With r²SCAN, we obtain for Si: the Si(001) surface with 1 Cl, 2 F and 1 H added, structure c1ff77 an E − E_start of -1.94 eV.